Calculations on near-interface Ga dangling bond (N3 backbonds) + OH, Si3N4 on polar Al0.25Ga0.75N (0.6 Å inside Al0.25Ga0.75N from interface 1, where its (0001) metal face meets Si3N4) with HISS (remark: one site in one model; the site was built around H, so may be tight; a lower structure may be missing; the passivant also bonds to other atoms; its depth differs with its charge; not checked against measurements) yield a ΔE_rxn for passivation against O2 and H2 molecules at a mid-gap EF of Al0.25Ga0.75N (negative exothermic) of -4.22 eV and a passivation ΔE (exothermic negative) for reaction with H2O giving off 1/2 H2, Fermi level at gap center of Al0.25Ga0.75N of -1.46 eV.